r2SCAN on r2SCAN+rVV10 geometries predicts that a surface O atom (bonded to Si, and to Hf of the adsorbate; level with the adsorbate-free surface's top heavy atom) beside the adsorbed product of the step (O)2HfCl2* + H2O → (O)2HfCl(OH)* + HCl (earlier: HfCl4 binds at O-H and loses Cl as HCl, then the grafted group loses Cl as HCl to another O-H) on amorphous SiO$_2$ with 4.1 OH groups/nm² (surface concentration Γ = 0.69 nm⁻²) (remark: one small patch, and a learned potential made the glass; the surface is metastable, as it has a lower form; the product may have lower forms) has a ground-state q$_{Bader}$(O) of -1.44 e and a Q$_{Bader}$ of O (final state, incl. core-hole charge) of -0.81 e.